First-principles data

Ta6AlGe (Pm-3) | r²SCAN | unscreened plasma frequency 4.20 eV | rms Fermi velocity ⟨v_F²⟩^(1/2) 2.95 ×10⁵ m/s | ρ·λ 8.82 ×10⁻¹⁶ Ω m²
Ba₂CaAu₃Sn₄ (P4̄m2, no. 115) | r²SCAN | unscreened plasma frequency 3.19 eV | rms Fermi velocity ⟨v_F²⟩^(1/2) 5.08 ×10⁵ m/s | ρ·λ 26.7 ×10⁻¹⁶ Ω m² | minimum plasma frequency 2.01 eV | largest principal value of ω_p 3.64 eV | product of bulk resistivity and mean free path (ρ_0λ) along the optimal axis 20.8 ×10⁻¹⁶ Ω m²
CrIr3 (Pm-3m) | r²SCAN | unscreened plasma frequency 7.48 eV | rms Fermi velocity ⟨v_F²⟩^(1/2) 6.55 ×10⁵ m/s | ρ·λ 6.19 ×10⁻¹⁶ Ω m² | current spin polarization 45 %
Y₂Rh₄In₃ (Cmce, no. 64) | r²SCAN | unscreened plasma frequency 2.56 eV | rms Fermi velocity ⟨v_F²⟩^(1/2) 3.23 ×10⁵ m/s | ρ·λ 26.5 ×10⁻¹⁶ Ω m² | minimum plasma frequency 2.23 eV | largest principal value of ω_p 2.88 eV | product of bulk resistivity and mean free path (ρ_0λ) along the optimal axis 22.3 ×10⁻¹⁶ Ω m²
LaScRh (P4/nmm, no. 129) | r²SCAN | unscreened plasma frequency 3.91 eV | rms Fermi velocity ⟨v_F²⟩^(1/2) 3.48 ×10⁵ m/s | ρ·λ 11.8 ×10⁻¹⁶ Ω m² | minimum plasma frequency 3.49 eV | largest principal value of ω_p 4.64 eV | product of bulk resistivity and mean free path (ρ_0λ) along the optimal axis 9.27 ×10⁻¹⁶ Ω m²
CaCo₄P₂ (P4₂/mnm, no. 136) | r²SCAN | unscreened plasma frequency 2.14 eV | rms Fermi velocity ⟨v_F²⟩^(1/2) 1.78 ×10⁵ m/s | ρ·λ 21.9 ×10⁻¹⁶ Ω m² | minimum plasma frequency 1.54 eV | largest principal value of ω_p 3.00 eV | product of bulk resistivity and mean free path (ρ_0λ) along the optimal axis 11.7 ×10⁻¹⁶ Ω m²
Ta₇Fe₃B₈ (P6/mmm, no. 191) | r²SCAN | unscreened plasma frequency 2.48 eV | rms Fermi velocity ⟨v_F²⟩^(1/2) 3.33 ×10⁵ m/s | ρ·λ 29.1 ×10⁻¹⁶ Ω m² | minimum plasma frequency 2.40 eV | largest principal value of ω_p 2.62 eV | product of bulk resistivity and mean free path (ρ_0λ) along the optimal axis 25.7 ×10⁻¹⁶ Ω m²
WPd4Au (Pmmm) | r²SCAN | unscreened plasma frequency 5.11 eV | rms Fermi velocity ⟨v_F²⟩^(1/2) 5.36 ×10⁵ m/s | ρ·λ 10.8 ×10⁻¹⁶ Ω m² | minimum plasma frequency 3.84 eV | largest principal value of ω_p 6.45 eV | product of bulk resistivity and mean free path (ρ_0λ) along the optimal axis 7.14 ×10⁻¹⁶ Ω m²
Ca₃SbO₆ (R3̄, no. 148) | r²SCAN | unscreened plasma frequency 1.00 eV | rms Fermi velocity ⟨v_F²⟩^(1/2) 0.86 ×10⁵ m/s | ρ·λ 44.0 ×10⁻¹⁶ Ω m² | minimum plasma frequency 0.88 eV | largest principal value of ω_p 1.05 eV | product of bulk resistivity and mean free path (ρ_0λ) along the optimal axis 40.2 ×10⁻¹⁶ Ω m²
Sr2CuZrSe5 (Cmc21) | r2SCAN+rVV10 | unscreened plasma frequency 1.68 eV | rms Fermi velocity ⟨v_F²⟩^(1/2) 2.65 ×10⁵ m/s | ρ·λ 48.1 ×10⁻¹⁶ Ω m² | minimum plasma frequency 0.69 eV | largest principal value of ω_p 2.36 eV | product of bulk resistivity and mean free path (ρ_0λ) along the optimal axis 25.9 ×10⁻¹⁶ Ω m²
ScHfW4 (F-43m) | r²SCAN | unscreened plasma frequency 4.08 eV | rms Fermi velocity ⟨v_F²⟩^(1/2) 4.39 ×10⁵ m/s | ρ·λ 15.3 ×10⁻¹⁶ Ω m²
LuRu₄B₄ (I4₁/acd, no. 142) | r²SCAN | unscreened plasma frequency 2.09 eV | rms Fermi velocity ⟨v_F²⟩^(1/2) 1.54 ×10⁵ m/s | ρ·λ 18.5 ×10⁻¹⁶ Ω m² | minimum plasma frequency 1.80 eV | largest principal value of ω_p 2.22 eV | product of bulk resistivity and mean free path (ρ_0λ) along the optimal axis 16.6 ×10⁻¹⁶ Ω m²
MgAg₂Zn₂ (P4/mbm, no. 127) | r²SCAN | unscreened plasma frequency 6.05 eV | rms Fermi velocity ⟨v_F²⟩^(1/2) 11.2 ×10⁵ m/s | ρ·λ 16.1 ×10⁻¹⁶ Ω m² | minimum plasma frequency 5.86 eV | largest principal value of ω_p 6.41 eV | product of bulk resistivity and mean free path (ρ_0λ) along the optimal axis 14.3 ×10⁻¹⁶ Ω m²
Y₅Ge₂Bi₂ (Cmce, no. 64) | r2SCAN+rVV10 | unscreened plasma frequency 1.76 eV | rms Fermi velocity ⟨v_F²⟩^(1/2) 2.22 ×10⁵ m/s | ρ·λ 37.7 ×10⁻¹⁶ Ω m² | minimum plasma frequency 1.27 eV | largest principal value of ω_p 1.98 eV | product of bulk resistivity and mean free path (ρ_0λ) along the optimal axis 30.6 ×10⁻¹⁶ Ω m²
Hf₄C₂Bi (R3̄m, no. 166) | r²SCAN | unscreened plasma frequency 4.06 eV | rms Fermi velocity ⟨v_F²⟩^(1/2) 4.72 ×10⁵ m/s | ρ·λ 15.6 ×10⁻¹⁶ Ω m² | minimum plasma frequency 2.60 eV | largest principal value of ω_p 4.62 eV | product of bulk resistivity and mean free path (ρ_0λ) along the optimal axis 12.8 ×10⁻¹⁶ Ω m²
HfPt₅Au₂ (I4/mmm, no. 139) | r²SCAN | unscreened plasma frequency 2.81 eV | rms Fermi velocity ⟨v_F²⟩^(1/2) 2.93 ×10⁵ m/s | ρ·λ 21.3 ×10⁻¹⁶ Ω m² | minimum plasma frequency 2.62 eV | largest principal value of ω_p 2.89 eV | product of bulk resistivity and mean free path (ρ_0λ) along the optimal axis 18.8 ×10⁻¹⁶ Ω m²
Ba2Sr3Al5Sn (P-6m2) | r²SCAN | unscreened plasma frequency 2.13 eV | rms Fermi velocity ⟨v_F²⟩^(1/2) 4.66 ×10⁵ m/s | ρ·λ 53.5 ×10⁻¹⁶ Ω m² | minimum plasma frequency 1.58 eV | largest principal value of ω_p 2.36 eV | product of bulk resistivity and mean free path (ρ_0λ) along the optimal axis 43.5 ×10⁻¹⁶ Ω m²
Mg₆AlBi (Amm2, no. 38) | r²SCAN | unscreened plasma frequency 5.51 eV | rms Fermi velocity ⟨v_F²⟩^(1/2) 8.53 ×10⁵ m/s | ρ·λ 14.6 ×10⁻¹⁶ Ω m² | minimum plasma frequency 5.21 eV | largest principal value of ω_p 5.70 eV | product of bulk resistivity and mean free path (ρ_0λ) along the optimal axis 13.8 ×10⁻¹⁶ Ω m²
Ge2Te3 (R-3m) | r2SCAN+rVV10 | unscreened plasma frequency 4.35 eV | rms Fermi velocity ⟨v_F²⟩^(1/2) 6.23 ×10⁵ m/s | ρ·λ 17.7 ×10⁻¹⁶ Ω m² | minimum plasma frequency 3.49 eV | largest principal value of ω_p 4.73 eV | product of bulk resistivity and mean free path (ρ_0λ) along the optimal axis 16.0 ×10⁻¹⁶ Ω m²
Ti₂Pd₄Pt (C2/m, no. 12) | r²SCAN | unscreened plasma frequency 3.37 eV | rms Fermi velocity ⟨v_F²⟩^(1/2) 3.95 ×10⁵ m/s | ρ·λ 18.5 ×10⁻¹⁶ Ω m² | minimum plasma frequency 2.86 eV | largest principal value of ω_p 3.63 eV | product of bulk resistivity and mean free path (ρ_0λ) along the optimal axis 16.7 ×10⁻¹⁶ Ω m²
Ba₃AgAu (P1̄, no. 2) | r²SCAN | unscreened plasma frequency 2.30 eV | rms Fermi velocity ⟨v_F²⟩^(1/2) 3.09 ×10⁵ m/s | ρ·λ 30.7 ×10⁻¹⁶ Ω m² | minimum plasma frequency 1.91 eV | largest principal value of ω_p 2.77 eV | product of bulk resistivity and mean free path (ρ_0λ) along the optimal axis 21.4 ×10⁻¹⁶ Ω m²
W₂Si (I4/mcm, no. 140) | r²SCAN | unscreened plasma frequency 5.51 eV | rms Fermi velocity ⟨v_F²⟩^(1/2) 5.61 ×10⁵ m/s | ρ·λ 9.61 ×10⁻¹⁶ Ω m² | minimum plasma frequency 4.86 eV | largest principal value of ω_p 6.62 eV | product of bulk resistivity and mean free path (ρ_0λ) along the optimal axis 6.67 ×10⁻¹⁶ Ω m²
Sc₃RhGa₃ (C2/m, no. 12) | r²SCAN | unscreened plasma frequency 2.44 eV | rms Fermi velocity ⟨v_F²⟩^(1/2) 3.15 ×10⁵ m/s | ρ·λ 28.1 ×10⁻¹⁶ Ω m² | minimum plasma frequency 1.63 eV | largest principal value of ω_p 3.30 eV | product of bulk resistivity and mean free path (ρ_0λ) along the optimal axis 16.4 ×10⁻¹⁶ Ω m²
TbRe₂ (P6₃/mmc, no. 194) | r²SCAN | unscreened plasma frequency 3.88 eV | rms Fermi velocity ⟨v_F²⟩^(1/2) 3.84 ×10⁵ m/s | ρ·λ 14.0 ×10⁻¹⁶ Ω m² | minimum plasma frequency 3.80 eV | largest principal value of ω_p 4.04 eV | product of bulk resistivity and mean free path (ρ_0λ) along the optimal axis 12.4 ×10⁻¹⁶ Ω m²